{"formula": "LaNiO6RuSr", "sg": "Pc", "xc": "DFT (r2SCAN)", "κ-weighted median phonon MFP (r2SCAN, BTE, 300 K) [nm]": 61.9, "four-phonon scattering rate of heat-carrying phonons normalized to their total rate at 300 K (Boltzmann equation, r2SCAN functional) [%]": 6.0}
{"formula": "SSb2Sn2Te4", "sg": "P-3m1", "xc": "r2SCANh", "calculated lowest direct bandgap [eV]": 0.64, "crystallographic density Dx [g/cc]": 6.02, "energy relative to competing phases [meV per atom]": 36}
{"formula": "Ca3Ag4Al7", "sg": "C2/m", "case": "(10-1) surface", "xc": "DFT (r2SCAN)", "specific surface energy [J/m^2]": 0.96}
{"formula": "silver antimony telluride (AgSbTe2)", "sg": "P4/mmm", "xc": "r2SCAN+rVV10", "crystallographic density Dx [g/cc]": 7.26, "energy relative to competing phases [meV per atom]": 67, "atomisation energy per atom [eV/atom]": 2.79, "DOS at EF [per eV per atom]": 0.35, "observed": "AgSbTe2 (Fm-3m): density 7.12 g/cm³ (composition may be Ag19Sb29Te52)"}